r2SCAN+rVV10 run on TiO2-terminated (001) surface of tetragonal SrTiO3, bare before adsorbing 14.9 HF per nm², surface unit cell of 1.21 nm² (remark: a rebuilt layer, which a real surface needn't reach) finished: number of broken back bonds per cell = 30
r2SCAN+rVV10 run on amorphous Si2N2O with 1.7 NH2, 3.4 OH and 3.4 NH per nm², after adsorbing 5.1 HF per nm², 1.18 nm² cell (remark: a rebuilt layer, which a real surface needn't reach; one patch of a glass that a learned potential made; the starting surface has a lower form) finished: number of broken back bonds per cell = 10
r2SCAN+rVV10 run on restructured a-SiO2 terminated by free OH after adsorption of 4.1 HCl molecules per nm², surface unit cell of 1.45 nm² (remark: a rebuilt layer, which a real surface needn't reach; one patch of a glass that a learned potential made) finished: number of broken back bonds per cell = 8
r2SCAN+rVV10 run on initially bare Si(111), with adatoms and rest atoms (2×2), after adsorbing 7.8 HBr per nm², 1.53 nm² cell (remark: a rebuilt layer, which a real surface needn't reach) finished: number of broken back bonds per cell = 12
r2SCAN+rVV10 run on (10-10) surface of GaN, capped with one NH2 per top-layer Ga and one H per top-layer N, in which 1.0 NH2 per nm² have been replaced by Cl, surface unit cell of 0.99 nm² finished: number of broken back bonds per cell = 0
r2SCAN+rVV10 run on initially bare CoSi2(111), ending in a Si-Co-Si trilayer, after adsorbing 8.2 S per nm², 1.10 nm² cell (remark: a rebuilt layer, which a real surface needn't reach) finished: number of broken back bonds per cell = 8
r2SCAN+rVV10 run on gold (100) surface, bare before adsorption, with 17.8 × 10¹⁴ Cl atoms/cm² adsorbed, surface unit cell of 1.34 nm² (remark: a lower structure may exist; a rebuilt layer, which a real surface needn't reach) finished: number of broken back bonds per cell = 53
r2SCAN+rVV10 run on β-Si3N4(10-10) after exchange of 2.3 N/nm² for Br at a Br:N ratio of 3:1, starting from the bare surface, surface unit cell of 1.32 nm² (remark: a rebuilt layer, which a real surface needn't reach) finished: number of broken back bonds per cell = 6
r2SCAN+rVV10 run on initially bare diamond(100), with symmetric dimers (2×1), after adsorbing 7.9 HCl per nm², 1.01 nm² cell (remark: r2SCAN+rVV10's magnetism here may be an artefact) finished: number of broken back bonds per cell = 0
r2SCAN+rVV10 run on initially bare Al(100), after adsorbing 12.6 N per nm², 1.27 nm² cell (remark: a rebuilt layer, which a real surface needn't reach) finished: number of broken back bonds per cell = 54
r2SCAN+rVV10 run on initially bare rutile SnO2(110), after adsorbing 14.0 H per nm², 1.29 nm² cell (remark: a rebuilt layer, which a real surface needn't reach; electrons probably enter the slab's conduction band, so it's sensitive to the cell and method; sensitive to the slab's thickness) finished: number of broken back bonds per cell = 23
r2SCAN+rVV10 run on I-adsorbed Ge(100) (θ = 7.8 I/nm², clean starting surface: p(2×2), buckled dimers), surface unit cell of 1.28 nm² (remark: a rebuilt layer, which a real surface needn't reach) finished: number of broken back bonds per cell = 6
r2SCAN+rVV10 run on AlN(0001) with every outermost Al singly capped (OH:H2O = 3:1), after adsorptive uptake of 2.0 HCl nm⁻², surface unit cell of 1.00 nm² (remark: a rebuilt layer, which a real surface needn't reach; the polar slab has an unscreened field; the starting surface has a lower form) finished: number of broken back bonds per cell = 9
r2SCAN+rVV10 run on initially bare Nb(110), after adsorbing 9.8 N per nm², 0.92 nm² cell (remark: a rebuilt layer, which a real surface needn't reach) finished: number of broken back bonds per cell = 2
r2SCAN+rVV10 run on Br-substituted bixbyite Y2O3(111) (initially bare, 6.2 O nm⁻² replaced, 2 Br for each), surface unit cell of 1.94 nm² (remark: a rebuilt layer, which a real surface needn't reach) finished: number of broken back bonds per cell = 5